Simulation summary

rev-vdW-DF2 predicts that the reaction Rh(EtCp)(chd)* → Rh(cyclo[C(CHCH3)CHCHCHCH])(chd)* + H* on Rh(111) precovered with 7.6 O per nm² (1.57 nm² cell, chd: 1,3-cyclohexadiene) (remark: this method missed its lab check on clean surfaces' barriers; the layer has a lower arrangement that the search missed; the barrier may be too high, as the path starts above the reactants' lowest state; counts from the reactant's rearranged layer; the top may be too high, as its layer is in a higher form than the reactant's; the search may have missed a lower arrangement of the layer; any barrier to entering the layer is left out) has an energy of the activated complex relative to the reactant in the gas phase of -0.54 eV.
r2SCAN+rVV10//rev-vdW-DF2 predicts that the reaction Ru(cymene)(chd)* → Ru(cyclo[C(CH(CH2)(CH3))CHCHC(CH3)CHCH])(chd)* + H* on Ru(10-15) precovered with 11.8 H per nm² (1.69 nm² cell, chd: 1,3-cyclohexadiene, cymene: p-cymene) (remark: the same calculation in rev-vdW-DF2 missed its lab check on clean surfaces' barriers; the barrier may be far too high, as the path may not begin at the reactant's lowest pose) has an energy of the activated complex relative to the reactant in the gas phase of -2.97 eV and a transition-state energy relative to that on the clean surface, both referenced to the gas phase of 2.78 eV.